DFT results

With LAK, we obtain for hexagonal WO3 (P6/mmm) (remark: doubtful) a hole eff. mass (directional harmonic avg.) of 1.818 m₀.
With r2SCAN+D3(BJ), we obtain for Cs2InF5 (P4/mmm) (remark: doubtful) a hole eff. mass (directional harmonic avg.) of 6.438 m₀.